Calculated properties

Compound  System  Theory  Remark  C 1s core-level binding energy (CLBE, from the surface's pre-adsorption vacuum level, aligned to one measured peak) [eV]
α-cristobalite SiO₂(101) with 4.9 Q³ silanols/nm²  C atom (in C3H11HfO6Ti; bonded to 3 H and O; one of 3 alike) of the adsorbed product of the step Hf-O-H* + Ti(OMe)4 → Hf-O-Ti(OMe)3* + MeOH (earlier: HfCl4 binds at O-H and loses Cl as HCl, then H2O replaces the grafted group's Cl with OH, releasing HCl (three times)), coverage 0.61 × 10¹⁴ cm⁻²  PBEsol ΔSCF on r²SCAN+rVV10 geometries  its lab check passed, but had no case like this; the product may have lower forms  292.49